Task: estimate the GGA-PBEsol result for CdCu2Se3SnTe (No. 8).
Answer: B0 59 GPa

Q: What does GGA-PBEsol give for ordered Rb0.5Na0.5LiTe (No. 99) (remark: doubtful)?
A: The hole conductivity effective mass (directional harmonic mean) is 0.742 m_0.

Q: What does PET-MAD-S 1.6 (machine-learned potential) give for Ba6S8Sn (No. 225)?
A: The heat of formation is -2.1 eV/atom.

Task: estimate the r²SCAN result for Al2Ga2N3P (No. 156).
Answer: electronic DOS in a window of about ±0.2 eV centered on the Fermi energy 0.048 states/eV per atom

Task: estimate the rVV10 result for CdI6Sr2 (No. 162) (at a pressure of 4.5 GPa).
Answer: calculated electronic band gap 1.7 eV

Q: What does PBEsol+DMFT give for BaNNi2Si2 (No. 139)?
A: The largest local d moment surviving at long times in the paramagnet is 0.066 μ_B, the max. d-shell μ_inst is 0.977 μ_B and the quasiparticle mass enhancement 1/Z is 1.194.

Q: What does MGGAC give for CuHfSi2 (No. 129)?
A: The electronic DOS in a window of about ±0.2 eV centered on the Fermi energy is 0.378 states/eV per atom.

Task: estimate the GGA-PBEsol result for AlGaHf (No. 187).
Answer: ρ0λ within the basal plane 17.97 10⁻¹⁶ Ω m² and out-of-plane (c-axis) ρλ product 7.402 10⁻¹⁶ Ω m²

Q: What does vdW-DF3-opt2 give for InGaTe (P3m1) (+1% uniaxial strain along [0001])?
A: The electronic DOS in a window of about ±0.2 eV centered on the Fermi energy is 0.275 states/eV per atom and the ⟨vF⟩ is 7.447 10⁵ m/s.

Task: estimate the PET-OMat-S (machine-learned potential) result for AlInS5SeZn3 (No. 146).
Answer: ΘD (elastic) 263.1 K

Task: estimate the r²SCAN result for MoPdTa2 (No. 123).
Answer: lowest ω_opt(Γ) (< 0 if imaginary) 103.2 cm-1

Task: estimate the GGA-PBEsol result for ordered Cd0.25Zn0.75S0.75Te0.25 (No. 8).
Answer: B0 61 GPa

Task: estimate the optB88-vdW result for ordered PbSe0.5S0.25Te0.25 (No. 8) (+2% [001] uniaxial strain).
Answer: V/N 32 Å3/atom

Q: What does r²SCAN give for AgI6InNaY (No. 146) ((0001) biaxial strain, ε∥ = +2%, ε⊥ = 0) (remark: without LO-TO splitting)?
A: The ω_max(Γ) is 151 cm-1.

Q: What does GGA-PBEsol give for GaHg2NaS4 (No. 121) (keeping the AgHg2GaS4 lattice)?
A: The lowest ω_opt(Γ) (< 0 if imaginary) is 18.80 cm-1.

In the lab, LiNbO3 (R3c) shows a thermal conductivity of 4.2 W/(m K) (trigonal, 298 K), a thermal conductivity of 4.5 W/(m K) (single crystal, in the basal plane, 300 K) and a thermal conductivity of 4.4 W/(m K) (single crystal, along c, 300 K).
Q: What does PET-OMAD-S (machine-learned potential) give for ferroelectric LiNbO3 (R3c)?
A: The mean phonon thermal conductivity κph at a temperature of 300 K is 4.238 W m⁻¹ K⁻¹, the κL perpendicular to c at 300 K is 3.673 W m⁻¹ K⁻¹, the lattice thermal conductivity κL along c at 300 K is 5.369 W m⁻¹ K⁻¹ and the average lattice thermal conductivity of the isotopically pure crystal at 300 K is 4.246 W m⁻¹ K⁻¹.